Computed values

Calculations on monoclinic ordered InSe₀.₅S₀.₅ (#6) (Pm order with 56% unlike pairs) with r²SCAN+rVV10 (remark: doubtful: it includes the strain energy of another functional's geometry) yield a total energy minus that of the Pm configuration in which 50% of pairs are unlike of -0.824 meV/atom.
Calculations on Mo4S5Se3 (Pm) (Pm order with 25% unlike pairs) with SevenNet-l3i5+D3(BJ) (machine-learned potential) yield a total energy minus that of the Pm configuration in which 50% of pairs are unlike of 3.403 meV/atom.